First-principles data

low-density non-crystalline InGaZnO$_4$ (mass density 5.24 g/cm³), In atom (neighbours O at 2.01, 2.06, 2.13 and 2.13 Å; nearest metal In at 3.17 Å; 2.3 Å from the defect) at an O vacancy (charge +1; the missing O was bonded to 2 In and 1 Zn; nearest metals Zn at 1.9 Å, In at 2.3 Å, In at 2.5 Å, Ga at 3.1 Å and Ga at 3.8 Å); LAK on r2SCAN geometries (remark: a learned potential made the glass; this form is never the stable one in HSE06); integrated s spin density within the atom's PAW sphere: 0.009 electrons; p contribution to the atom's net spin in its projector augmented-wave (PAW) sphere: 0.003 electrons; on-site d spin population (PAW sphere): 0.005 electrons
amorphous indium gallium oxide with an atomic In:Ga ratio of 1:5, In atom (neighbours O at 2.06, 2.08, 2.11 and 2.39 Å; nearest metal Ga at 2.97 Å; 5.2 Å from the defect) at an O vacancy holding one H (charge 0; as H on metal; the missing O was bonded to 3 Ga; nearest metals Ga at 1.8 Å, Ga at 1.8 Å, Ga at 2.4 Å, Ga at 3.4 Å and Ga at 3.5 Å); LAK on r2SCAN geometries (remark: a learned potential made the glass; this form is never the stable one in HSE06); integrated s spin density within the atom's PAW sphere: 0.058 electrons; p contribution to the atom's net spin in its projector augmented-wave (PAW) sphere: 0.057 electrons; on-site d spin population (PAW sphere): 0.009 electrons
amorphous indium gallium oxide with an atomic In:Ga ratio of 1:2, Ga atom (neighbours O at 1.81, 1.81 and 1.83 Å; nearest metal Ga at 2.76 Å; 2.3 Å from the defect) at an O vacancy (charge +1; the missing O was bonded to 4 Ga; nearest metals Ga at 1.9 Å, Ga at 2.3 Å, Ga at 2.3 Å, Ga at 2.4 Å and Ga at 3.2 Å); LAK on r2SCAN geometries (remark: a learned potential made the glass; this form is never the stable one in HSE06); integrated s spin density within the atom's PAW sphere: 0.005 electrons; p contribution to the atom's net spin in its projector augmented-wave (PAW) sphere: 0.033 electrons; on-site d spin population (PAW sphere): 0.022 electrons
amorphous multicomponent oxide with In, Ga and Zn cations in a mole ratio of 1:3:2, O atom (neighbours Ga at 1.89 Å (which has 4 O), Ga at 1.90 Å (4 O), Zn at 2.26 Å (5 O), In at 2.37 Å (4 O); 2.73 Å from the defect) at an O vacancy (charge +1; the missing O was bonded to 1 In and 2 Ga; nearest metals In at 2.1 Å, Ga at 2.1 Å, Ga at 2.8 Å, Ga at 3.2 Å and Ga at 3.3 Å); LAK on r2SCAN geometries (remark: a learned potential made the glass; it may ionize in a larger cell; this form is never the stable one in HSE06); integrated s spin density within the atom's PAW sphere: 0.016 electrons; p contribution to the atom's net spin in its projector augmented-wave (PAW) sphere: 0.059 electrons
amorphous indium zinc oxide with an atomic In:Zn ratio of 1:3, O atom (neighbours Zn at 1.97 Å (which has 4 O), Zn at 2.03 Å (4 O), Zn at 2.15 Å (4 O), In at 2.19 Å (4 O); 3.52 Å from the defect) at an O vacancy (charge +1; the missing O was bonded to 2 In and 1 Zn; nearest metals Zn at 1.8 Å, In at 2.2 Å, In at 2.3 Å, Zn at 3.2 Å and Zn at 3.3 Å); LAK on r2SCAN geometries (remark: a learned potential made the glass; it may ionize in a larger cell; this form is never the stable one in HSE06); integrated s spin density within the atom's PAW sphere: 0.005 electrons; p contribution to the atom's net spin in its projector augmented-wave (PAW) sphere: 0.058 electrons
amorphous multicomponent oxide with In, Ga and Zn cations in a mole ratio of 2:1:3, Ga atom (neighbours O at 1.85, 1.86 and 1.91 Å; nearest metal Zn at 3.07 Å; 1.67 Å from the defect) with the most spin in its sphere at an O vacancy (charge +1; the missing O was bonded to 1 Ga and 2 Zn; nearest metals Ga at 1.7 Å, Zn at 2.0 Å, Zn at 2.1 Å, Zn at 3.0 Å and Ga at 3.5 Å); LAK on r2SCAN geometries (remark: a learned potential made the glass; this form is never the stable one in HSE06); integrated s spin density within the atom's PAW sphere: 0.107 electrons; p contribution to the atom's net spin in its projector augmented-wave (PAW) sphere: 0.104 electrons; on-site d spin population (PAW sphere): 0.002 electrons
amorphous multicomponent oxide with In, Ga and Zn cations in a mole ratio of 1:2:1, In atom (neighbours O at 2.10, 2.10, 2.11, 2.13 and 2.20 Å; nearest metal Ga at 2.98 Å; 5.59 Å from the defect) at an O vacancy holding one H (charge 0; as H on metal; the missing O was bonded to 1 In, 1 Ga and 1 Zn; nearest metals Ga at 1.8 Å, In at 2.1 Å, Zn at 2.5 Å, Ga at 2.9 Å and Zn at 3.1 Å); LAK on r2SCAN geometries (remark: a learned potential made the glass; it may ionize in a larger cell; this form is never the stable one in HSE06); integrated s spin density within the atom's PAW sphere: 0.006 electrons; p contribution to the atom's net spin in its projector augmented-wave (PAW) sphere: 0.004 electrons; on-site d spin population (PAW sphere): 0.001 electrons
amorphous multicomponent oxide with In, Ga and Zn cations in a mole ratio of 1:3:6, In atom (neighbours O at 2.08, 2.15, 2.18, 2.24, 2.27 and 2.28 Å; nearest metal Ga at 3.01 Å; 4.54 Å from the defect) at an O vacancy (charge +1; the missing O was bonded to 1 Ga and 3 Zn; nearest metals Zn at 2.1 Å, Zn at 2.2 Å, Zn at 2.5 Å, Ga at 2.5 Å and Ga at 3.1 Å); r2SCAN meta-GGA (remark: a learned potential made the glass; this form is never the stable one in HSE06); integrated s spin density within the atom's PAW sphere: -0.001 electrons; p contribution to the atom's net spin in its projector augmented-wave (PAW) sphere: -0.001 electrons; on-site d spin population (PAW sphere): 0.000 electrons